Simulation summary

ZrN (Fm-3m), in tension along [221], other stresses relaxed; RPBE; true tensile stress (at 1% tensile strain) 3.08 GPa; true tensile stress (at 2.5% tensile strain) 7.61 GPa; true tensile stress (at 5% tensile strain) 14.8 GPa; true tensile stress (at 7.5% tensile strain) 21.4 GPa; true tensile stress (at 10% tensile strain) 27.6 GPa; true tensile stress (at 12.5% tensile strain) 32.9 GPa
the aqueous oxidation of the Ge-Ge bond of Ge(GeH3)2(OH)-GeH3 (a cluster model of germanium) by H2O2, 3 further explicit waters, etchant at 1 mol/L, one-step oxidation; ωB97M-V/SMD//B3LYP-D4 (remark: this method missed its lab check; ωB97M-V's barriers for Ge and SiGe are far above those from measured etch rates); log10 of the Eyring rate per bond in s⁻¹ (25 °C, 1 mol/L of etchant) -13.7; log10 of the second-order Eyring rate constant per bond in L mol⁻¹ s⁻¹ (25 °C, dilute limit) -13.7
clean GaAs(110), reaction Ga(CH3)3(g) → Ga(CH3)2* + CH3* (dissociative adsorption; Ga(CH3)2 goes to the Sb atom and CH3 to the Ga atom) at two bonded surface atoms (bare Ga and bare Sb), 1.35 nm² cell; r2SCAN+rVV10; Ga-Sb distance at the transition state (a bond that the reaction forms) 2.66 Å; C-Ga distance at the transition state (a bond that the reaction forms) 2.04 Å; Ga-C distance at the transition state (a bond that the reaction breaks) 2.58 Å; lower bound on the transition state's imaginary frequency 29 cm-1
Si-C bond rupture in the SiF3-CH2NH2 model cluster by F⁻(aq), representing a pristine or plasma-processed low-k film, extra explicit waters: 3, etchant: 1 M, mechanism: associative; LC-ωPBE-D3(BJ)/SMD//B3LYP-D4 (remark: this method missed its lab check); Gibbs energy of the reactant complex relative to the separated reactants (25 °C) 37.8 kJ/mol; Gibbs energy of the first intermediate relative to the separated reactants (adduct, 25 °C) -44.4 kJ/mol; Gibbs energy of the second transition state relative to the separated reactants (Si-F forms, 25 °C) -11.7 kJ/mol; Gibbs energy of the second intermediate relative to the separated reactants (adduct, 25 °C) -34.6 kJ/mol; Gibbs energy of the third transition state relative to the separated reactants (Si-C breaks and 3 H transfers, 25 °C) 83.5 kJ/mol; Gibbs energy of the product complex relative to the separated reactants (25 °C) -124.9 kJ/mol
a-InGaZnO (In:Ga:Zn = 2:1:3), In atom (with a share of the trapped electrons; neighbours O at 2.10, 2.15, 2.22 and 2.37 Å; nearest metal Zn at 2.77 Å; 1.71 Å from the defect) at an O vacancy (charge 0; the missing O was bonded to 2 In, 1 Ga and 1 Zn; nearest metals In at 1.7 Å, Zn at 1.9 Å, Ga at 2.1 Å, In at 2.7 Å and Zn at 3.7 Å); r²SCAN (remark: a learned potential made the glass); gain of s electrons in the atom's sphere (relative to the same atom without the defect) 0.11
(01-12) InF3 surface, ligand transfer F* + SiCl4 → Cl* + SiFCl3, which hands Cl to a top In atom (originally bonded to 6 F; already with 1 Cl in place of as many F), A = 1.17 nm² per surface cell; RPBE//r2SCAN+rVV10 (remark: not checked against measurements); adsorption energy before reaction (negative if bound) 0.40 eV; reaction energy (from the separated reactants to the separated products, in the surface's lowest form found) -0.28 eV
reaction Hf(CH3)2(Cp)* → Hf(CH3)2* + (Cp)* on Hf/N-terminated HfN(100); harmonic transition-state theory on RPBE//rev-vdW-DF2 (remark: a much lower path may exist; no saddle, and the path may rise further); log10 of the forward rate constant in s⁻¹ (200 °C) -7.4; log10 of the forward rate constant in s⁻¹ (300 °C) -3.7; log10 of the forward rate constant in s⁻¹ (400 °C) -1.1; log10 of the backward rate constant in s⁻¹ (300 °C, per site at unit coverages) 1.2
amorphous In-Ga-Zn oxide (In:Ga:Zn = 3:1:1), In atom (bonded to 6 O at 2.08 to 2.32 Å) (the 3rd highest in coupling of 3 such), defect-free, quenched sample 5; r2SCAN with semicore states (remark: such values missed their lab check, which had only other elements; a learned potential made the glass); quadrupole coupling C_Q of ¹¹⁵In -283 MHz